Compound & Symmetry & Theory & Remark & Magnetic moment [Bohr magnetons per atom] \\
\hline
CaHgPoTe & Pmmm & r2SCAN+rVV10 & - & 0.00 \\
triclinic Sr4Y4(P2Se6)Se8 & P-1, triclinic & r2SCAN meta-GGA & - & 0.00 \\
trigonal CuAu2TiSe4 & P-3, trigonal & r2SCAN+rVV10 & - & 0.03 \\
rhombohedral NiAlAsSe & R-3m, rhombohedral & r2SCAN+rVV10 & - & 0.00 \\
trigonal Nb2W3Mo4 & P-3m1, trigonal & r2SCAN meta-GGA & - & 0.00 \\
orthorhombic LaZn2 & Imma, orthorhombic & r2SCAN meta-GGA & - & 0.00 \\
monoclinic Sr2AgF7 & C2/c, monoclinic & r2SCAN meta-GGA & - & 0.00 \\
tetragonal In4B & P4/mmm, tetragonal & r2SCAN meta-GGA & - & 0.00 \\
trigonal In7Ge3 & P-3, trigonal & r2SCAN meta-GGA & - & 0.00 \\
triclinic TaVO4F2 & P1, triclinic & r2SCAN meta-GGA & - & 0.00 \\
triclinic FeRhO2(SO4) & P-1, triclinic & r2SCAN+U+rVV10 & the magnetic order is undecided & 0.01 \\
monoclinic MnFeSnSe3 & Pm, monoclinic & r2SCAN+rVV10 & the magnetic order is undecided & 0.00 \\
tetragonal MgZrTe3 & I41/amd, tetragonal & r2SCAN+rVV10 & - & 0.00 \\
monoclinic MnBO3 & C2/c, monoclinic & r2SCAN+U & - & 0.80 \\
BaRuF6 & R-3 & r2SCAN meta-GGA & the magnetic order is undecided & 0.25 \\
MgFeRu & Imma & r2SCAN meta-GGA & - & 0.00 \\
tetragonal BaGa5Si3 & P4/nmm, tetragonal & r2SCAN meta-GGA & - & 0.00 \\
cubic TiGa2Sn2 & Pn-3m, cubic & r2SCAN meta-GGA & - & 0.00 \\
orthorhombic Co9Si & Imma, orthorhombic & r2SCAN meta-GGA & - & 1.64 \\
monoclinic Co2Au2Se5 & P21/m, monoclinic & r2SCAN+rVV10 & - & 0.00 \\
hexagonal La3Pt2Au3Bi & P-62m, hexagonal & DFT (PBEsol) & - & 0.00 \\
monoclinic Zn2SnSb2 & C2/m, monoclinic & r2SCAN+rVV10 & - & 0.00 \\
monoclinic Ru2O2(SO4) & P2/c, monoclinic & r2SCAN+rVV10 & - & 0.00 \\
cubic LaW4O12 & Im-3m, cubic & r2SCAN meta-GGA & - & 0.00 \\